Calculated properties

gas-phase conversion of MoCl3F3 to MoCl4F2 via protonolysis by HCl with release of HF / ωB97X-D3(BJ) / Mo-Cl distance (new bond in the first product): 2.26 Å / Mo-Cl Mayer bond order (new bond in the first product): 1.16 / Hirshfeld charge on the Mo in the first product: 0.85 e / H-F distance (new bond in the second product): 0.93 Å / H-F Mayer bond order (new bond in the second product): 0.97
monoclinic HfO2 [P21/c], Ca on Hf's site next to W on Hf's site, charge -2, spin 1, about C1 symmetry, nucleus: O with 2 Hf at 2.04 to 2.09 Å and 1 W at 2.07 Å, 2.07 Å from the atom with the most spin / DD-PBE0 on HSE06 geometries / isotropic ¹⁷O hyperfine coupling a: 2.48 MHz / axial ¹⁷O hyperfine coupling b (A∥ = a + 2b): -2.60 MHz / quadrupole coupling eQVzz/h of ¹⁷O: -2.87 MHz / net spin on the atom (in its Voronoi cell): 0.080 electrons
TiO2 [P42/mnm], cleavage on the (101) plane, rutile-type structure, cut between atomic planes 0.97 Å apart, with O outermost on both sides / r²SCAN+rVV10 on r²SCAN geometries (remark: not checked against measurements) / rigid work of separation (both faces together, unrelaxed): 4.38 J/m² / peak traction (in rigid separation, estimated at r2SCAN's peak opening): 35.2 GPa
single Mn adatom on one-layer WS2 / r²SCAN+rVV10 (remark: this method missed its lab check on metal adatoms; functionals disagree on its spin) / adsorption energy from the free atom (negative if bound): -0.649 eV